Task: estimate the SevenNet-l3i5 (machine-learned potential) result for WIrO4 [Cmmm, no. 65].
Answer: Voigt–Reuss–Hill shear modulus 78.29 GPa and Young's modulus (Voigt–Reuss–Hill average) 208.3 GPa

Q: What does PBEsol give for CdO [Fm-3m]?
A: The Voigt–Reuss–Hill shear modulus is 48.70 GPa, the Young's modulus (Voigt–Reuss–Hill average) is 131.5 GPa, the elastic tensor component C11 is 213.9 GPa, the elastic tensor component C12 is 112.0 GPa, the elastic tensor component C44 is 47.27 GPa and the νH is 0.350.

Task: estimate the MACE-MPA-0 (machine-learned potential) result for ordered SrHf0.5Zr0.5O3 [C2/m, no. 12].
Answer: Voigt–Reuss–Hill shear modulus 83.61 GPa, Young's modulus (Voigt–Reuss–Hill average) 212.4 GPa, largest normal-mode wavenumber at the simulation cell's Brillouin-zone center 762.6 cm⁻¹, excess enthalpy over a mechanical mixture of Imma SrHfO3 and Imma SrZrO3 1.079 meV per atom, νH 0.271 and longitudinal acoustic velocity (polycrystalline average) 6.477 km s⁻¹

Task: estimate the MACE-MPA-0+D3(BJ) (machine-learned potential) result for ordered HfSn0.5Ge0.5O4 [Pm, no. 6].
Answer: Voigt–Reuss–Hill shear modulus 44.78 GPa, Young's modulus (Voigt–Reuss–Hill average) 121.4 GPa, largest normal-mode wavenumber at the simulation cell's Brillouin-zone center 803.5 cm⁻¹, νH 0.355, longitudinal acoustic velocity (polycrystalline average) 4.892 km s⁻¹ and aggregate shear-wave velocity VS 2.317 km s⁻¹

Q: What does SevenNet-0 (machine-learned potential) give for MnCo2ZnF8 [Pm, no. 6]?
A: The Voigt–Reuss–Hill shear modulus is 25.87 GPa, the Young's modulus (Voigt–Reuss–Hill average) is 70.37 GPa, the largest normal-mode wavenumber at the simulation cell's Brillouin-zone center is 446.4 cm⁻¹, the excess enthalpy over a mechanical mixture of P2/m Co3ZnF8 and P2/m Mn3ZnF8 is -0.086 meV per atom, the νH is 0.360 and the longitudinal acoustic velocity (polycrystalline average) is 5.257 km s⁻¹.

Task: estimate the PET-MAD-S 1.6 (machine-learned potential) result for GaAlS3 [Cc, no. 9].
Answer: Voigt–Reuss–Hill shear modulus 25.32 GPa, Young's modulus (Voigt–Reuss–Hill average) 61.89 GPa, νH 0.222, longitudinal acoustic velocity (polycrystalline average) 4.923 km s⁻¹, aggregate shear-wave velocity VS 2.942 km s⁻¹ and Debye temperature from elastic constants 346.5 K

Q: What does MACE-MPA-0 (machine-learned potential) give for AlIn3PAs2Sb [Pm]?
A: The Voigt–Reuss–Hill shear modulus is 23.23 GPa, the Young's modulus (Voigt–Reuss–Hill average) is 61.17 GPa, the largest normal-mode wavenumber at the simulation cell's Brillouin-zone center is 394.3 cm⁻¹, the excess enthalpy over a mechanical mixture of Pmm2 In4PAs2Sb and Pmm2 Al4PAs2Sb is 8.379 meV per atom, the νH is 0.316 and the Vickers hardness predicted by an empirical model is 3.508 GPa.

Q: What does r2SCAN give for ordered Sn0.125Ge0.25Si0.625 [Amm2, no. 38]?
A: The Voigt–Reuss–Hill shear modulus is 57.08 GPa, the Young's modulus (Voigt–Reuss–Hill average) is 138.6 GPa, the excess enthalpy over a mechanical mixture of Amm2 Ge3Si5 and Amm2 Sn3Si5 is 12.96 meV per atom, the νH is 0.214, the Vickers hardness predicted by an empirical model is 8.619 GPa and the longitudinal acoustic velocity (polycrystalline average) is 6.471 km s⁻¹.